{"compound": "Hf3VIn2C2", "space_group": "P3m1", "method": "r2SCAN meta-GGA", "Fermi-level density of states [per eV per atom]": 0.33}
{"compound": "Heusler FeCo₂Ge", "method": "r2SCAN meta-GGA", "Fermi-level density of states [per eV per atom]": 0.15}
{"compound": "cubic SnAuMgLi", "space_group": "F4̄3m, cubic", "method": "r2SCAN meta-GGA", "Fermi-level density of states [per eV per atom]": 0.13}
{"compound": "Sr2RuIrIn4", "space_group": "Amm2", "method": "r2SCAN meta-GGA", "Fermi-level density of states [per eV per atom]": 0.56}
{"compound": "tetragonal Rh₉NbTa₂", "space_group": "P4/mmm, tetragonal", "method": "r2SCAN meta-GGA", "Fermi-level density of states [per eV per atom]": 0.48}
{"compound": "monoclinic Mo₅Ti", "space_group": "C2/m, monoclinic", "method": "r2SCAN meta-GGA", "Fermi-level density of states [per eV per atom]": 0.53}
{"compound": "orthorhombic Ru₆NiTa₅", "space_group": "Immm, orthorhombic", "method": "r2SCAN meta-GGA", "Fermi-level density of states [per eV per atom]": 0.52}
{"compound": "rhombohedral Ag₃Y₃SbS₈", "space_group": "R3̄m, rhombohedral", "method": "r2SCAN meta-GGA", "Fermi-level density of states [per eV per atom]": 0.16}
{"compound": "orthorhombic AlYb₂Ge₃", "space_group": "Pnma, orthorhombic", "method": "r2SCAN meta-GGA", "Fermi-level density of states [per eV per atom]": 0.73}
{"compound": "Ti4CNS2", "space_group": "P-3m1", "method": "r2SCAN meta-GGA", "Fermi-level density of states [per eV per atom]": 0.42}
{"compound": "monoclinic Zn₂Ag₄Ba₃", "space_group": "C2/m, monoclinic", "method": "r2SCAN meta-GGA", "Fermi-level density of states [per eV per atom]": 0.67}
{"compound": "orthorhombic Ni₂ZrY", "space_group": "Amm2, orthorhombic", "method": "r2SCAN meta-GGA", "Fermi-level density of states [per eV per atom]": 0.74}
{"compound": "tetragonal ZnMn₄Zr₅", "space_group": "P4/mmm, tetragonal", "method": "r2SCAN meta-GGA", "Fermi-level density of states [per eV per atom]": 0.63}
{"compound": "Rh3ZnAl2", "space_group": "P4/mmm", "method": "r2SCAN meta-GGA", "Fermi-level density of states [per eV per atom]": 0.21}
{"compound": "PtIn4", "space_group": "P4/mmm", "method": "r2SCAN meta-GGA", "Fermi-level density of states [per eV per atom]": 0.43}
{"compound": "orthorhombic GaPtDy", "space_group": "Pnma, orthorhombic", "method": "r2SCAN meta-GGA", "Fermi-level density of states [per eV per atom]": 0.49}
{"compound": "CaMg14Hf", "space_group": "P-6m2", "method": "r2SCAN meta-GGA", "Fermi-level density of states [per eV per atom]": 0.51}
{"compound": "monoclinic Sn₃CoY₂", "space_group": "Cm, monoclinic", "method": "r2SCAN meta-GGA", "Fermi-level density of states [per eV per atom]": 0.50}
{"compound": "tetragonal PtLi₄", "space_group": "I4/m, tetragonal", "method": "r2SCAN meta-GGA", "Fermi-level density of states [per eV per atom]": 0.25}
{"compound": "orthorhombic CeTeSe", "space_group": "Immm, orthorhombic", "method": "r2SCAN+rVV10", "Fermi-level density of states [per eV per atom]": 0.92}
{"compound": "hexagonal SnZnSr", "space_group": "P6₃/mmc, hexagonal", "method": "r2SCAN meta-GGA", "Fermi-level density of states [per eV per atom]": 0.13}
{"compound": "orthorhombic MnCuLa₂Se₅", "space_group": "Cmc2₁, orthorhombic", "method": "r2SCAN meta-GGA", "Fermi-level density of states [per eV per atom]": 0.49}
{"compound": "orthorhombic Fe₁₀ZrY", "space_group": "Pmmm, orthorhombic", "method": "r2SCAN meta-GGA", "Fermi-level density of states [per eV per atom]": 0.57}
{"compound": "tetragonal Co₅TaSc₂B₂", "space_group": "P4/mbm, tetragonal", "method": "r2SCAN meta-GGA", "Fermi-level density of states [per eV per atom]": 0.30}
{"compound": "TiPd6Tl", "space_group": "P4/mmm", "method": "r2SCAN meta-GGA", "Fermi-level density of states [per eV per atom]": 0.31}
{"compound": "ZrMnSb2", "space_group": "C2/m", "method": "r2SCAN meta-GGA", "Fermi-level density of states [per eV per atom]": 0.38}
{"compound": "monoclinic Pt₅Ba₇", "space_group": "C2/m, monoclinic", "method": "r2SCAN meta-GGA", "Fermi-level density of states [per eV per atom]": 0.49}
{"compound": "orthorhombic InCu₂La₂", "space_group": "Cmmm, orthorhombic", "method": "r2SCAN meta-GGA", "Fermi-level density of states [per eV per atom]": 0.77}
{"compound": "Zr3TiMn8", "space_group": "P3m1", "method": "r2SCAN meta-GGA", "Fermi-level density of states [per eV per atom]": 0.52}
{"compound": "tetragonal CuPd₄La₂Sb₃", "space_group": "P4̄m2, tetragonal", "method": "r2SCAN meta-GGA", "Fermi-level density of states [per eV per atom]": 0.34}
{"compound": "orthorhombic Zn₂Pt₃Ti₃", "space_group": "Immm, orthorhombic", "method": "r2SCAN meta-GGA", "Fermi-level density of states [per eV per atom]": 0.41}
{"compound": "orthorhombic Bi₃Pd₂Ca", "space_group": "Pmc2₁, orthorhombic", "method": "r2SCAN+rVV10", "Fermi-level density of states [per eV per atom]": 0.37}